{"compound": "Sn segregant at the Ta-terminated Rh(111)/WC-type TaN(0001) coincidence interface", "system": "most compressed Rh site, solute density 1/1.00 nm⁻², coincidence cell 16:13, twist 13.9°, ε(TaN) = 1.5%, 1.5%", "method": "DFT-r2SCAN", "remark": "not checked against measurements; an idealized interface, with no sites tried inside the TaN", "energy of the segregated solute minus that of the solute on a substitutional site in bulk Rh [eV]": 0.05}